Computed values

HSE06//r2SCAN+rVV10 gives AlN(0001) with 75% of the surface Al atoms terminated by NH₂ and 25% by NH₃, after replacement of 3.0 NH₂/nm² with Cl (1.00 nm² surface cell) (remark: the polar slab has an unscreened field) a ΔV_vac relative to the unmodified surface, referenced to the bulk-like potential in the slab interior of 0.99 eV. scalar-relativistic PBE0 gives an isolated pair of neutral Fe and In atoms (lowest electronic state found, head-on collision, by centre-of-mass energy) (remark: not checked against measurements) a r_min at 1000 eV of 0.611 Å and a r_min at 3000 eV of 0.4362 Å. ωB97M-V//ωB97X-D3(BJ) predicts that the gas-phase ligand exchange Pt(CH2CHCH2)2 + Al(CH3)3 → Pt(CH2CHCH2)(CH3) + Al(CH2CHCH2)(CH3)2 has an Eckart tunneling correction factor for the highest transition state at 100 °C of 1, an Eckart tunneling correction factor for the highest transition state at 200 °C of 1, an Eckart tunneling correction factor for the highest transition state at 300 °C of 1 and an Eckart tunneling correction factor for the highest transition state at 400 °C of 1. r2SCAN+rVV10 on r2SCAN geometries predicts that interstitially incorporated Cu in amorphous La₂Si₂O₇ (for q = 0, averaged over cells with only the lowest-energy site of each counted) (remark: not checked against measurements; a learned potential made the glass; charge or spin leaves the guest in some cells) has a solution energy with bulk copper as the reference state of 2.28 eV and a solution energy relative to a free Cu atom of -1.86 eV. DFT-r2SCAN predicts that the (103)[010] symmetric tilt GB of C11b WSi₂ with an interstitial F solute (solute coverage of one atom per 1.00 nm²) (remark: not checked against measurements) has a solute-induced change in the work of separation per solute atom in the Rice-Wang model, lowest-energy site on either fracture surface (negative = embrittling) of -5.04 eV, an areal change in separation energy caused by the solute, for the most favorable site on either fracture surface of -0.81 J/m^2 and a fracture-surface segregation energy, lowest over the sites of both surfaces, relative to interstitial solute in bulk WSi₂ (negative = attractive) of -6.95 eV. optB88-vdW//rev-vdW-DF2 gives the reaction CH3CH2C(O)CHCHCHCH* → CH3CHC(O)CHCHCHCH* + H* on Rh(111) (remark: not checked against measurements) a reaction energy with each species adsorbed separately of -0.32 eV. r2SCAN+rVV10 predicts that HfCl4 adsorbed on a free monolayer of WSe2 (coverage 0.66 per nm², intact) has a shortest adsorbate-surface Hf(ads)···Se(surf) contact (non-bonded) of 3.93 Å and a largest Hf-Cl bond length change upon adsorption of 0.005 Å. DFT-r2SCAN predicts that the V_Al–S complex in Al1 Ru1 (Pm-3m) (remark: not checked against measurements; the lone vacancy reconstructs, with one Ru atom moved from its own site to a site of Al) has a common logarithm of the vacancy content per matrix atom that puts half of the S in S–vacancy complexes at 100 °C of -70.8, a common logarithm of the vacancy content per matrix atom that puts half of the S in S–vacancy complexes at 400 °C of -39.2 and a common logarithm of the vacancy content per matrix atom that puts half of the S in S–vacancy complexes at 800 °C of -24.5. ωB97M-V//ωB97X-D3(BJ) predicts that gaseous BrCl (name: bromine monochloride) (remark: not checked against measurements; spin-contaminated) has a vertical detachment energy (VDE) of the anion of 3.95 eV. optB88-vdW on rev-vdW-DF2 geometries predicts that an ordered monolayer of the carboxylic acid C13H26O2 (R-COOH → RCOO* + ½ H2, R = dodecyl) on bare Ta(110) (3.72 molecules per nm², 2 per cell) (remark: not checked against measurements; a carboxylate has bent over, and binds through its carbon too) has a monolayer formation energy per molecule from the uncoated substrate and the vapor (negative values favorable) of -4.65 eV. PBE0-D3(BJ)/SMD//B3LYP-D4 predicts that the aqueous cleavage of the Ga-P bond of Ga(OH)2(H2O)-PH2 (a cluster model of GaP) by water (1 further explicit water, in pure water, hydrolysis) (remark: this method missed its lab check; the change with temperature is unreliable; the metal has fewer neighbors than in many solids, so may react far more easily than its film; the metal may hold too few waters; ωB97M-V's barriers on metals are below measured ones) has a log10 of the pseudo-first-order Eyring rate constant per bond in s⁻¹ at 80 °C in pure water of 3.5 and a log10 of the pseudo-first-order Eyring rate constant per bond in s⁻¹ at 160 °C in pure water of 3.8. RPBE//r2SCAN+rVV10 predicts that the etch step *AuF + *F → AuF2(g) (the Au is an adatom, and takes F from the terrace) on Au(111) with its terrace covered by 7.7 F per nm² (1.16 nm² surface cell) (remark: not checked against measurements; the initial surface has a lower form; the open-shell product is less sure) has a ΔE_rxn (to separated products) of -0.46 eV. RPBE//rev-vdW-DF2 gives CH₃N(CH₃)CH₂CHN(CH₃)CH₃ on the Al/Co-terminated (110) surface of CoAl (remark: the same calculation in rev-vdW-DF2 missed its lab check) a ΔEf (vs. CH₄(g), NH₃(g), H₂(g)) of 7.78 eV. HSE06 on r2SCAN geometries predicts that a Ga atom (bonded to 4 O; to 5 O without the defect; 2.16 Å from the defect) at an O vacancy (charge +2; the missing O was bonded to 3 Ga; nearest metals Ga at 2.0 Å, Ga at 2.2 Å, Ga at 2.3 Å, Ga at 3.2 Å and Ga at 3.9 Å) in amorphous ternary oxide containing indium and gallium in a mole ratio of 1 to 5 (remark: such values missed their lab check; a learned potential made the glass) has a NQCC C_Q for Ga-71 of -8.8 MHz. PBEsol ΔSCF on r2SCAN geometries gives a Hf atom (bonded to 6 O at 1.97 to 2.33 Å and 1 N at 2.54 Å; 2.5 Å into the amorphous HfO2 from the electrode's outer plane) in a stack of amorphous HfO₂ sandwiched between TiN(001) electrodes with 5.2 additional O atoms/nm² (remark: atoms' shifts narrowly missed their lab check; one small model of the interface; the stack has a lower, rebuilt form; the oxide's binding energies are probably too high) a Hf 4f binding energy relative to gas-phase HfF₄ (solid referenced to the Fermi level, gas to the vacuum level) of -9.20 eV. ωB97M-V//ωB97X-D3(BJ) gives electron-impact ion-pair formation from gas-phase InF₃ giving InF₂⁺ and F⁻ (remark: not checked against measurements) a thermodynamic threshold (T = 0 K) of 10.01 eV. RPBE//r2SCAN+rVV10 gives the reaction C6H6N* + H2 → aniline + H* at a full inhibitor layer of aniline (bound by aniline → C6H6N* + ½ H2; 2.6 per nm²) on clean (110) facet of Mo (1.54 nm² supercell) (remark: r2SCAN+rVV10 missed its lab check on layers' densities and losses) a reaction energy with the products still adsorbed, referenced to the separated reactants of 0.12 eV, an energy of the separated products relative to the separated reactants of 0.01 eV, a ΔE_rxn (separated reactants → separated products, surface annealed) of -0.37 eV and an energy required to desorb the gaseous product of -0.11 eV. DFT-r2SCAN predicts that chlorine segregated at the Mo(110)∥Si-terminated 3C-SiC(111) coincidence interface (solute coverage 1 atom per 0.84 nm², 6:5 coincidence cell, 19.5° rotation, SiC strained 2.3% and 0.2%) (remark: this method missed its lab check; an idealized interface, with no sites tried inside the SiC) has a free-surface minus interface segregation energy per solute atom (Rice-Wang, negative = embrittling), with the solute on the Mo fracture surface of -3.91 eV and a ΔW_sep (solute on the Mo fracture surface) of -0.74 J/m^2. ωB97M-V/C-PCM//B3LYP-D4 predicts that H₃PO₄ attack on Si(OH)₃-OB(OH)₃⁻, a cluster representing borosilicate glass, with Si–O bond breaking in aqueous medium (3 additional explicit H₂O, etchant at 1 mol L⁻¹, associative reaction path) (remark: this method missed its lab check) has a Gibbs free energy of the product complex relative to the separated reactants at 25 °C of -20.7 kJ mol⁻¹. r2SCAN + spin-orbit coupling + Boltzmann transport with a constant mean free path predicts that Ge1 Hf1 Ru1 (P-62m) (r2SCAN-optimized geometry) (remark: not checked against measurements) has a three-axis-averaged transverse orbital Δρ/ρ(0) at Bℓ = 100 T nm (ℓ the mean free path) of 1.1 %, a three-axis-averaged transverse orbital Δρ/ρ(0) at Bℓ = 1000 T nm (ℓ the mean free path) of 50 %, a three-axis-averaged longitudinal orbital magnetoresistance at Bλ = 100 T·nm of 0.41 % and a three-axis-averaged longitudinal orbital magnetoresistance at Bλ = 1000 T·nm of 11 %. LAK on r2SCAN geometries gives an O atom (bonded to 2 Ga and 1 Zn; 3.37 Å from the defect) at interstitial H (charge -1; as H on metal; nearest metals Zn at 1.7 Å, Zn at 1.8 Å, In at 3.1 Å, In at 3.4 Å and Zn at 3.7 Å) in low-density amorphous InGaZnO₄ (5.24 g/cm³) (remark: such values missed their lab check; a learned potential made the glass; the structure isn't a minimum in HSE06; usually not the lowest form at this charge; includes a lasting rearrangement of the glass) a NQCC C_Q for ¹⁷O of 4.96 MHz. HSE06 ΔSCF predicts that an N atom (bonded to 2 Al at 1.91 Å and 2 Ga at 1.96 to 1.97 Å; 6.1 Å into the Al0.5Ga0.5N from the interface at the Ga face (0001) of GaN) in a stack of Al₀.₅Ga₀.₅N grown pseudomorphically on GaN(0001) (remark: atoms' shifts narrowly missed their lab check; one small model of the interface; the alloy is an ordered stand-in; includes this model's interface dipole) has a N 1s BE shift (reference: mean peak position inside the GaN) of -0.07 eV. DFT-r2SCAN gives an O atom (bonded to 2 Ga and 1 Zn; 3.01 Å from the defect) at interstitial H (charge +1; as a hydroxyl; nearest metals Ga at 2.4 Å, Ga at 2.6 Å, In at 2.8 Å, Zn at 3.1 Å and In at 3.3 Å) in amorphous mixed oxide of indium, gallium and zinc in the atomic proportions 1:1:2 (remark: such values missed their lab check; a learned potential made the glass) a NQCC C_Q for ¹⁷O of 4.01 MHz and a ηQ of 0.48. transition-state theory with Eckart tunneling on r2SCAN-D4//ωB97X-D3(BJ) gives the gas-phase conversion of ZnCl₂ to ZnClI via protonolysis by HI with release of HCl (remark: the same calculation in ωB97M-V missed its lab check on rates) a log₁₀[k∞(100 °C)/(cm³ molec⁻¹ s⁻¹)] of -10.1, a log₁₀[k∞(200 °C)/(cm³ molec⁻¹ s⁻¹)] of -10.4, a log₁₀[k∞(300 °C)/(cm³ molec⁻¹ s⁻¹)] of -10.7 and a log₁₀[k∞(400 °C)/(cm³ molec⁻¹ s⁻¹)] of -10.8.